DFT results

[LDA on r2SCAN+rVV10 geometries] freestanding HfO₂ membrane with (-101) faces and 8 cation layers, derived from the monoclinic P21/c polymorph, +1.5% in-plane biaxial strain, unpassivated (remark: not checked against measurements): surface energy (mean of both faces, relative to the equally strained crystal) = 1.6 J/m², energy relative to the bulk monoclinic (P21/c) phase without strain = 477.0 meV per cation, energy of the equally strained crystal that it was cut from relative to the bulk monoclinic (P21/c) phase without strain = 38.3 meV per cation, magnitude of the difference between its faces' vacuum levels = 0.00 eV
[PBEsol on r2SCAN+rVV10 geometries] freestanding ZrO₂ membrane with (100) faces and 6 cation layers, derived from the monoclinic P21/c polymorph, -3% in-plane biaxial strain, unpassivated (remark: not checked against measurements): surface energy (mean of both faces, relative to the equally strained crystal) = 1.7 J/m², energy relative to the bulk monoclinic (P21/c) phase without strain = 522.1 meV per cation, energy of the equally strained crystal that it was cut from relative to the bulk monoclinic (P21/c) phase without strain = 62.9 meV per cation, magnitude of the difference between its faces' vacuum levels = 0.00 eV
[one-shot HSE06 on r2SCAN+rVV10 orbitals and geometries] freestanding Hf₀.₅Zr₀.₅O₂ membrane with (001) faces and 7 cation layers, derived from the monoclinic P21/c polymorph, Hf planes alternating with Zr planes, no capping or adsorbates (remark: not checked against measurements): surface energy (mean of both faces) = 1.5 J/m², energy relative to the bulk monoclinic (P21/c) phase = 367.0 meV per cation, energy of the crystal that it was cut from relative to the bulk monoclinic (P21/c) phase = 0.1 meV per cation